compound  space group  theory  result
ScRuRhGa  Pmmm  r2SCAN  Ru quadrupolar coupling constant CQ (absolute value) 36.3 MHz; maximum ruthenium nuclear quadrupole resonance (NQR) frequency 10.0 MHz; principal EFG component Vzz at the Rh site -8.00 ×10²¹ V/m²; EFG asymmetry parameter η at the Rh site 0.15; principal EFG component Vzz at the Ga site -4.20 ×10²¹ V/m²; EFG asymmetry parameter η at the Ga site 0.67
NaMn₂CrF₈  Cmmm  r²SCAN+U  Mn quadrupolar coupling constant CQ (absolute value) 15.7 MHz; maximum manganese nuclear quadrupole resonance (NQR) frequency 4.29 MHz; principal EFG component Vzz at the Cr site 2.28 ×10²¹ V/m²; EFG asymmetry parameter η at the Cr site 0.09; Cr quadrupolar coupling constant CQ (absolute value) 8.29 MHz; maximum chromium nuclear quadrupole resonance (NQR) frequency 4.15 MHz